Ni₂TaTe₃ (P2₁/m, monoclinic) was studied in r²SCAN+rVV10, where its maximum Drude plasma frequency equals 3.02 eV and its plasma frequency ratio (largest/intermediate) equals 2.4.
La₃B₂N₄ (Immm, orthorhombic) was studied in r²SCAN+rVV10, where its maximum Drude plasma frequency equals 2.95 eV and its plasma frequency ratio (largest/intermediate) equals 1.2.